{"formula": "amorphous phase of InGaZnO4 (3 K/ps quench)", "case": "O atom (neighbours Ga at 1.86 Å (which has 4 O), Zn at 2.02 Å (4 O), Zn at 2.08 Å (4 O), Zn at 2.17 Å (4 O); 2.56 Å from the defect) at an O vacancy (charge +2; the missing O was bonded to 1 In and 2 Ga; nearest metals Ga at 2.4 Å, Zn at 2.7 Å, Ga at 2.7 Å, In at 2.8 Å and Zn at 2.8 Å)", "xc": "LAK with a full core hole on r2SCAN geometries", "remark": "such values missed their lab check; a learned potential made the glass", "shift of the onset of the O K-edge absorption (relative to the same atom without the defect) [eV]": -0.45, "shift of the centroid of the O K-edge absorption (relative to the same atom without the defect) [eV]": -0.07}